Computed values

formula  symmetry  case  theory  lowest two-atom swap energy from a machine-learned potential (MLIP-relaxed cells, no DFT relaxation) [eV]  lowest alternative site-ordering energy with the crystal as zero, by MLIP on cells optimised with the MLIP and not DFT (smallest cells, or any cell when clearly below zero) [meV atom⁻¹]
tetragonal As4MgSc2Zr  I4/mmm  pair: Mg Zr  a learned potential  0.03  -8